GGA-PBE run on Ti2S2Te in I41md, tetragonal finished: ρ = 4.181 g/cm^3, ⟨d_NN⟩ = 2.413 angstrom, lattice constant a = 6.496 angstrom, unit-cell edge length c = 10.82 angstrom, average Ti-site bond length (4 nearest neighbors) = 2.439 angstrom
HSE06@PBE run on nordenskiöldine (CaB2SnO6), biaxial ε_∥ = -1.5%, (10-10) plane finished: calculated minimum direct band gap = 5.912 eV
DFT-LDA run on L1₀-ordered AgAu, ε = +3% along [100], all other strain components zero finished: N(E) within ~0.2 eV of E_F = 0.294 states/eV per atom, mean magnitude of the group velocity on the Fermi surface = 12.24 10⁵ m/s
DFT-LDA run on AsTe in Fm-3m, cubic finished: enthalpy of formation = 0.06 eV atom⁻¹